DFT-PBEsol gives Li4CdN2 (lithium cadmium nitride) in #12 ((0001) plane strained biaxially by -2.4%) a hole effective mass (harmonic mean over directions) of 1.164 m_e, a median optical excitation energy of 3.504 eV, an elastic strain energy of 6.567 meV atom⁻¹ and a half-trace of the in-plane stress tensor (compression negative) of -3.793 GPa.